First-principles data

- H<sub>2</sub> adsorbed on H-precovered (10.8 nm⁻²) Si-terminated CoSi<sub>2</sub>(111), lateral cell area: 1.12 nm²: rev-vdW-DF2 H-H bond length within the adsorbate 0.75 Å